Calculated properties

| Compound | Symmetry | Case | Theory | Remark | Result | measured |
|---|---|---|---|---|---|---|
| GaAl₅PSb₄As | Pm, no. 6 | - | PET-OMat-S (machine-learned potential) | - | shear modulus (Hill average) 31.66 GPa; Young's modulus (Hill average) 79.66 GPa; highest zone-centre vibration of the computed cell 374.6 cm⁻¹; energy of mixing from GaAl5PAs5 and GaAl5PSb5 in the Pm structure 7.569 meV/atom | - |
| HfVO₄ | P2₁/m, no. 11 | - | SevenNet-l3i5 (machine-learned potential) | - | volume 19 Å³ per atom | - |
| ordered Ga₀.₅Al₀.₅N | P3m1, no. 156 | (112̄0) facet, slab thickness = 7.9 Å | DFT-r2SCAN | - | ionization energy 5.9 eV | - |
| SnSi₂Ge₃ | Imm2, no. 44 | - | DFT-PBE | - | lattice constant a 4.096 Å; lattice constant b 4.107 Å; lattice constant c 17.43 Å | - |
| β-GaSe | P6₃/mmc, no. 194 | ultrathin sheet, 3 ML | HSE06@PBE | - | electron affinity 3.7 eV | GaSe (phase not stated): electron affinity 3.35 eV |
| ordered AlP₀.₂As₀.₈ | Imm2, no. 44 | (100) facet, slab thickness = 4.0 Å | HSE06@PBE | - | electron affinity 3.4 eV | - |
| Ta₂O₅ | Pmmn, no. 59 | (010) facet, slab thickness = 13.1 Å | DFT-PBE | - | calculated band gap 1.1 eV | bulk Ta2O5 (phase not stated): band gap 4.0 eV |
| CdSnAs₂ | R3̄m, no. 166 | - | rSCAN | - | calculated band gap 0.0 eV | CdSnAs2 (chalcopyrite, I-42d): band gap 0.26 eV (0 K) |
| FeNiZnSn | P4mm, no. 99 | - | MACE-MPA-0 (machine-learned potential) | doubtful: it relaxed to a cell whose proportions differ from the given one's by over 8% | elastic constant C44 58.56 GPa; Poisson's ratio (Hill average) 0.360 | - |
| SrAl₂Si₂ | P3̄m1, no. 164 | (112̄0) facet, slab thickness = 4.2 Å | DFT-PBE | - | ionization energy 4.1 eV | - |
| LaNiBP | P4/nmm | (100) surface, 8.1 Å film | DFT-PBEsol | - | surface energy 1.3 J/m² | - |
| CaGa₂ | P6₃/mmc, no. 194 | - | DFT-PBE | - | volume 22 Å³ per atom | - |
| ScCdGaC₂ | P4̄m2, no. 115 | - | PBEsol0 | - | calculated band gap 1.6 eV | - |
| 3C-SiC | F-43m | (110) surface, 7.7 Å film, hydrogen-capped | PBE0@PBE | - | ionization energy 6.1 eV | - |
| hcp Ru | - | Au at a substitutional site (Au_Ru), 6.25% Au substitution | r2SCAN+SOC | - | density of states within about 0.4 eV of the Fermi level 0.863 states/eV per atom | - |
| beta-RuP₄ | P1̄, no. 2 | (001) facet, slab thickness = 11.6 Å | PET-OMAD-S (machine-learned potential) | - | surface energy 1.6 J/m² | - |
| SrGaSiH | P3m1, no. 156 | (112̄0) facet, slab thickness = 4.2 Å | DFT-r2SCAN | - | surface energy 0.9 J/m² | - |
| CdCoF₄ | Cmmm, no. 65 | - | RPBE | - | volume 15 Å³ per atom | - |
| ordered Mg₀.₂₅Cd₀.₂₅Zn₀.₁₂₅Hg₀.₃₇₅Te | Cm, no. 8 | - | DFT-PBE | - | hole mass (harmonic mean over directions) 0.119 m_e; energy of mixing from MgCdHg2Te4 and MgCdZn2Te4 in the Pmm2 structure 1.605 meV/atom | - |
| KAgBr2 | P-3m1 | (10-10) surface, 7.3 Å film | PW91 | - | electron affinity 3.0 eV | - |
| Ti₂N₂O | Cmc2₁, no. 36 | (010) facet, slab thickness = 9.0 Å | DFT (LDA) | doubtful: it includes the strain energy of another functional's geometry | surface energy 1.6 J/m² | - |
| CsGaS₂-mC16 | - | neutral Cs self-interstitial (Csᵢ), vs. pure elements, 32 atoms/cell | DFT (LDA) | doubtful: it includes the strain energy of another functional's geometry | formation energy 0.2 eV | - |
| ordered In₀.₅Ga₀.₅Sb₀.₂₅P₀.₇₅ | Cmm2, no. 35 | - | DFT-r2SCAN | - | Vickers hardness (empirical estimate) 5.695 GPa; longitudinal speed of sound in a polycrystal 4.921 km/s; transverse speed of sound in a polycrystal 2.788 km/s; elastic Debye temperature 315.8 K | - |
| SnSi₅GeC₅ | Pm, no. 6 | - | LAK | - | density of states within about 0.4 eV of the Fermi level 0.067 states/eV per atom | - |
| LiMgPdHg | F4̄3m, no. 216 | (110) facet, slab thickness = 4.6 Å | DFT-PBE | - | mean distance to the nearest neighbour 2.727 Å; distance between the film's outermost nuclei 2.847 Å; shortest distance between two atoms 2.679 Å | - |
| LiNiO₂ | C2/m, no. 12 | - | DFT-PBEsol | - | shortest distance between two atoms 1.895 Å | - |
| Ga5AlAs6 | Pm | neutral Ga vacancy (site 1 of 5), 24-atom cell, from the pure elements | PET-OMat-S (machine-learned potential) | - | formation energy 3.0 eV | - |
| VTiO₄ | Cmmm, no. 65 | (010) facet, slab thickness = 6.5 Å | DFT-PBEsol | - | calculated band gap 0.0 eV | - |
| K | - | (110) thin film, ~11 Å thick | WC | - | work function 2.4 eV | - |
| hexagonal GeSb2Te4 | R-3m | sheet, 1 layer | DFT-HSE06 | - | calculated band gap 1.0 eV | - |
| CoO | - | (001) thin film, approx. thickness 12 Å, Mg instead of the outermost Co | DFT-PBEsol | - | magnetic moment 1.0 μB per atom | - |
| half-Heusler TaFeSb | - | - | DFT-PBE | - | formation energy -0.3 eV per atom | - |